First-principles data

Crystal  System  Theory  Remark  Monolayer (1L) 2D stiffness C11 [N/m]  Monolayer (1L) 2D stiffness C12 [N/m]
parallel-aligned WSe2 bilayer undergoing in-plane interlayer translation from AbA BcB to AbA CaC registry  out-of-plane pressure of 4 GPa, stacking labeled bottom to top, anions in uppercase  LDA  not checked against measurements  133.7  23.4